compound, symmetry, theory, result
ZrPdSi, Pnma, r2SCAN, elastic tensor component C44 107 GPa; elastic tensor component C55 99.5 GPa; elastic tensor component C66 121 GPa
ScNiZn, Pnma, r2SCAN, occupation n_3d per Sc atom 2.0; occupied Sc 3d band center relative to the Fermi level -2.06 eV; occupation n_3d per Ni atom 9.0; occupied Ni 3d band center relative to the Fermi level -2.00 eV; occupation n_3d per Zn atom 9.9; occupied Zn 3d band center relative to the Fermi level -7.33 eV
TmYCr₂O₈, F222, r2SCAN+U, hole effective density of states (Nv) at room temperature 3.9e+20 per cm³; ΔE to next VB (same spin) 0.01 eV; absolute VBM↑–VBM↓ separation 2.08 eV
Y₃Rh₇Ge₄, C2/m, r2SCAN, C_abs/V of a small sphere in water (400–700 nm) 15 μm²/μm³; C_abs/V of a small sphere in water (700–1350 nm) 4.6 μm²/μm³
La₄Pd₁₂Au, Im3̄m, r2SCAN, elastic tensor component C11 157 GPa; elastic tensor component C12 104 GPa; elastic tensor component C44 23.5 GPa
Sc₃RuPd₂Ge₃, Amm2, r2SCAN, colour parameter L* 74; a* 2; CIE 1976 b* coordinate 1; CIELAB chroma C* 2
NaVO(AsO₄), P2₁/c, HSE06, calculated E_gap 3.20 eV
Sr₃AuZn, Pmmn, r2SCAN, ΔH_f -0.38 eV per atom